Computed values

SnMg2Br6 (space group C2/m, no. 12), freestanding sheet, 1-layer by revPBE+D3(BJ) -> calculated E_gap 2.94 eV
WC-type niobium mononitride (11-20), 5.9 Å slab by GGA-PBE -> surface energy σ 2.80 J m-2
Si3GeSn2 (space group Imm2), (100) surface, 6.2 Å film, hydrogen-capped by GGA-PBEsol -> excess energy per unit surface area vs. the bulk and free H2 molecules 0.260 J m-2
ReNCl4 (rhenium nitride tetrachloride) (space group I4, no. 79), substitutional Tc impurity at the Re site, site fraction 1/4 by rev-vdW-DF2 (remark: doubtful) -> avg. dopant–NN distance 1.644 Å
NiTiS2 (010) (space group Imm2, no. 44), 11.2 Å slab by r2SCAN meta-GGA -> WF 5.12 eV
Mg2CdHgTe4 (space group Cm) by GGA-PBE -> B_0 34 GPa
ThFe4Al8 (space group C2/m), neutral Al vacancy (14-fold site), 26-atom cell, from the pure elements by GGA-PBEsol (remark: doubtful: it relaxed to a cell whose proportions differ from the given one's by over 8%) -> E_f 2.49 eV
Al8AsPSb6 (space group Amm2, no. 38) by r2SCAN meta-GGA -> average distance from As to its 4 nearest neighbors 2.507 Å